Computed values

Crystal  System  Method  Remark  Result
bare Cu(111) surface  surface Cu atom (bonded to 9 Cu, and to C of the adsorbate; 0.1 Å above the adsorbate-free surface's top heavy atom; one of 3 alike) beside the adsorbed product of the step Mo(CO)6 → Mo(CO)5* + CO*, surface concentration Γ = 1.14 nm⁻²  r2SCAN on r2SCAN+rVV10 geometries  the product may have lower forms  Bader charge of Cu (ground state) 0.10 e; Bader charge of Cu (with the core hole, counting its charge) 0.57 e; range of the initial-state Cu 2p3/2 shifts over the like atoms (highest less lowest) 0.06 eV
amorphous Si₃N₄ with surface densities of 4.3 NH₂ and 4.3 NH per nm²  reaction N-H* + RuCpEt(CO)2 → N-RuEt(CO)2* + CpH (RuCpEt(CO)2 = dicarbonyl(cyclopentadienyl)(ethyl)ruthenium) at a full inhibitor layer of acetic acid (bound by AcOH + NH2* → C2H3O2* + NH3; 4.3 per nm²), less one molecule per cell,, 1.16 nm² slab cell, gas phase at 10 Pa  transition-state theory on optB88-vdW//r2SCAN+rVV10  not checked against measurements; its edge-sharing tetrahedra may be unusually reactive; one patch of a glass that a learned potential made; the slab has a lower form; with estimated vibrations  log10 of the rate constant of the reaction from the adsorbed state in s⁻¹ (250 °C) -9.5
initially bare Al(110), after adsorbing 13.3 Br per nm²  0.90 nm² cell  r2SCAN+rVV10  a rebuilt layer, which a real surface needn't reach; from a provisional projection  mean ICOHP of the intact back bonds to Al before the modification (surface Al bonded to 1 Br of the added atoms) -2.15 eV; mean ICOHP of the intact back bonds to Al after the modification (surface Al bonded to 1 Br of the added atoms) -2.32 eV
4H-SiC (P63mc) with N on 6.25% of the C sites (3.0×10²¹ cm⁻³)  periodic array of neutral dopants, site beside 4 Si (quasi-cubic), at the undoped r2SCAN lattice, site symmetry 3m, no spin-orbit coupling  r2SCAN  not checked against measurements; another form is close in energy, and other methods may prefer it  number of free electrons per dopant 1
bare NiAl(110) surface  I atom (bonded to 2 Ni of the surface; one of 2 alike) of intact adsorbed SiH2I2, surface concentration Γ = 1.08 nm⁻²  PBEsol ΔSCF on r2SCAN+rVV10 geometries  not checked against measurements; partly dissociated, with a bond stretched by over 18%  core-level I 3d5/2 binding-energy shift (relative to I bonded to Si in gaseous SiH2I2, after adding the adsorbate-free surface's work function) -1.78 eV
amorphous indium gallium oxide (3:1 In:Ga) with one O replaced by Cl  mean value over the sites  DD-PBE0  a learned potential made the glass; not checked against measurements; some sites trap no further electrons; some of its traps are shallow in r2SCAN, and may ionise in a larger cell  transition level below conduction band (+1/-1) -0.51 eV
In-Ga-Zn oxide (amorphous, 1:1:4 metal atomic ratio)  12 Ga atoms, undefected host, quenched structure no. 2  r2SCAN with semicore states  such values missed their lab check; a learned potential made the glass  mean size of the quadrupole coupling C_Q of ⁷¹Ga (over all) 16.7 MHz; mean size of the quadrupole coupling C_Q of ⁷¹Ga (over the 11 bonded to 4 O) 16.3 MHz
In₂O₃ in the amorphous phase  In atom (bonded to 5 O at 2.06 to 2.22 Å), undefected host, quenched structure no. 2  r2SCAN  such values missed their lab check, which had only other elements; a learned potential made the glass  quadrupole coupling C_Q of ¹¹⁵In 231 MHz; field-gradient asymmetry η 0.18
reaction MoCp(CO)* → Mo(Cp)* + CO* on Mo(111)  -  harmonic transition-state theory on r2SCAN+rVV10//rev-vdW-DF2  the same calculation in rev-vdW-DF2 missed its lab check on barriers  log10 of the forward rate constant in s⁻¹ (200 °C) 10.7; log10 of the forward rate constant in s⁻¹ (300 °C) 11.1; log10 of the forward rate constant in s⁻¹ (400 °C) 11.4; log10 of the backward rate constant in s⁻¹ (300 °C, per site at unit coverages) 6.3
gaseous SiOCl  name: chlorooxosilicon  B2GP-PLYP-D3(BJ)//ωB97X-D3(BJ)  -  adiabatic ionization energy 9.25 eV
surface reaction AlBr₂Cl* → AlBr₂* + Cl* on the Al-terminated γ-TiAl(110) surface  -  RPBE//rev-vdW-DF2  -  activation barrier from the adsorbed reactant 0.18 eV; energy of the transition state relative to the gas-phase reactant -1.07 eV
clean silver (111) surface  ordered monolayer of the thiol C2H6S (R-SH → RS* + ½ H2, R = ethyl), surface density 3.97 molecules per nm², 2 in each cell  rev-vdW-DF2  this kind of calculation missed its lab check; without the metal adatoms that real thiolates bind  monolayer thickness (from the uncoated surface's top atom to the molecules', not counting H) 3.9 Å